the gas-phase ion-pair formation e⁻ + CF3CH=CHF → CF3CCHF⁺ (rearranged) + H⁻ + e⁻ (parent molecule: (E)-1,3,3,3-tetrafluoropropene) was studied in PBE0-D3(BJ)//ωB97X-D3(BJ) (remark: not checked against measurements), where its thermochemical onset at 0 K equals 11.89 eV.
Within G0W0 from r²SCAN + r²SCAN relaxation energies, iron in an interstitial position in m-HfO2 (remark: a lower state may be missing; less sure for a partly filled d or f shell; a charge may not be stable; the host's gap may be too narrow; not converged with the cell's size; not checked against measurements) is found to have a (-/2-) defect level above the top of the valence band of 5.51 eV.
Within r2SCAN, the C54 TiSi2 (131) twin boundary with Si substituting for Ti (solute loading 1.37 atoms nm⁻², a the shortest axis, c the longest) (remark: not checked against measurements) is found to have a ΔE_seg, most stable site, referenced to the like site in bulk TiSi2 (negative for binding) of -1.22 eV.
O on Se's site in 2H-WSe2 (space group P63/mmc) (2H polytype, at the measured lattice, charge 0) was studied in r2SCAN (remark: such values missed their lab check, which had only other elements), where its mean initial-state W 4f binding energy shift of 3 atoms at 2.1 Å from the defect centre, relative to the pristine crystal equals 0.29 eV, its Se 3d XPS binding energy shift from the pristine host (initial-state approximation, one atom 2.8 Å away from the defect center) equals 0.00 eV, its mean initial-state Se 3d binding energy shift of 6 atoms at 3.3 Å from the defect centre, relative to the pristine crystal equals -0.03 eV, its mean initial-state W 4f binding energy shift of 3 atoms at 3.9 Å from the defect centre, relative to the pristine crystal equals 0.02 eV and its mean initial-state Se 3d binding energy shift of 5 atoms at 4.2 Å from the defect centre, relative to the pristine crystal equals 0.05 eV.